{"formula": "ZrFeF6", "sg": "P4/mmm, no. 123", "case": "ordering with P4/mmm symmetry, 33% of pairs unlike", "xc": "PET-OMat-S (machine-learned potential)", "ΔE relative to the Fm-3m configuration [meV per atom]": 221.9}
{"formula": "GaMnCo2", "sg": "P4/mmm, no. 123", "case": "ordering with P4/mmm symmetry, 67% of pairs unlike", "xc": "SOGGA", "remark": "doubtful: it includes the strain energy of another functional's geometry", "ΔE relative to the Fm-3m configuration [meV per atom]": 46.41}